cubic HgCoF<sub>6</sub> in No. 225 by HSE → total magnetic moment per atom 0.0 μB/atom
rhombohedral CoFeO<sub>3</sub> in No. 148 by r²SCAN → total magnetic moment per atom 0.0 μB/atom
cubic Pb<sub>2</sub>Cu<sub>2</sub>O<sub>7</sub> in No. 227 by r2SCAN+U → total magnetic moment per atom 0.0 μB/atom
ilmenite sodium metabismuthate in No. 148 by r²SCAN → total magnetic moment per atom 0.0 μB/atom
hexagonal Sr<sub>4</sub>ON<sub>2</sub> in No. 194 by r²SCAN → total magnetic moment per atom 0.0 μB/atom
tetragonal CaSc<sub>2</sub>Rh<sub>3</sub> in No. 123 by r²SCAN → total magnetic moment per atom 0.0 μB/atom
monoclinic Co<sub>13</sub>Ir<sub>2</sub>Pd<sub>2</sub>B<sub>2</sub> in No. 10 by r²SCAN → total magnetic moment per atom 1.4 μB/atom
orthorhombic Sr<sub>3</sub>Mo<sub>2</sub>Al<sub>3</sub> in No. 63 by r²SCAN (remark: the magnetic order is undecided) → total magnetic moment per atom 0.0 μB/atom
Mn<sub>3</sub>Cr<sub>2</sub>Ge<sub>3</sub>O<sub>12</sub> garnet by r2SCAN+U → total magnetic moment per atom 1.1 μB/atom; vs experiment: saturation moment per atom = 0.51 μB (garnet, extrapolated to 0 K; not saturated at 60 kOe)
tetragonal MgMn<sub>2</sub>N<sub>2</sub> in No. 137 by r²SCAN → total magnetic moment per atom 0.0 μB/atom
CuAu2TiSe4 in P21/m by r2SCAN+rVV10 (remark: the magnetic order is undecided) → total magnetic moment per atom 0.0 μB/atom
monoclinic CoHf<sub>2</sub>O<sub>5</sub> in No. 9 by r2SCAN+U → total magnetic moment per atom 0.0 μB/atom
trigonal BaWCu<sub>2</sub> in No. 147 by r²SCAN → total magnetic moment per atom 0.0 μB/atom
tetragonal gallia in No. 87 by r²SCAN → total magnetic moment per atom 0.0 μB/atom
triclinic TbInSiO<sub>5</sub> in No. 2 by r2SCAN+rVV10 (remark: 4f moments left out) → total magnetic moment per atom 0.0 μB/atom
Y2TiAl in P21/m by r²SCAN → total magnetic moment per atom 0.1 μB/atom
orthorhombic Hf<sub>3</sub>BN<sub>5</sub> in No. 55 by r²SCAN → total magnetic moment per atom 0.0 μB/atom
MnCrSiO4 in P21/c by r2SCAN+U → total magnetic moment per atom 0.0 μB/atom
ilmenite-type sodium metaniobate by GGA-PBEsol → total magnetic moment per atom 0.0 μB/atom
TiMn3RuP4 in Pnma by r2SCAN+rVV10 → total magnetic moment per atom 0.0 μB/atom
rhombohedral GaSn<sub>3</sub>As<sub>5</sub> in No. 160 by r2SCAN+rVV10 → total magnetic moment per atom 0.0 μB/atom
tetragonal ZrTaNb<sub>4</sub>Mn<sub>9</sub>Sn<sub>5</sub> in No. 82 by r²SCAN → total magnetic moment per atom 1.2 μB/atom
trigonal Ge<sub>2</sub>SiP<sub>4</sub> in No. 164 by r2SCAN+rVV10 → total magnetic moment per atom 0.0 μB/atom
orthorhombic scandium thiophosphate in No. 36 by r²SCAN → total magnetic moment per atom 0.0 μB/atom
monoclinic Ba<sub>3</sub>MgTe<sub>4</sub> in No. 11 by r²SCAN → total magnetic moment per atom 0.0 μB/atom
triclinic Zr<sub>3</sub>Se<sub>5</sub> in No. 2 by r2SCAN+rVV10 → total magnetic moment per atom 0.0 μB/atom
SbAs in P2/m by r2SCAN+rVV10 → total magnetic moment per atom 0.0 μB/atom
alpha-BiB3O6 in C2 by r2SCANh → total magnetic moment per atom 0.0 μB/atom
In2Si in Cmcm by r²SCAN → total magnetic moment per atom 0.0 μB/atom
tetragonal ordered Cs<sub>0.5</sub>Rb<sub>0.5</sub>Au in No. 142 by r²SCAN → total magnetic moment per atom 0.0 μB/atom
orthorhombic V<sub>2</sub>Pd<sub>5</sub>Cu in No. 65 by r²SCAN → total magnetic moment per atom 0.0 μB/atom
monoclinic AgSbTe<sub>3</sub> in No. 5 by r2SCAN+rVV10 → total magnetic moment per atom 0.0 μB/atom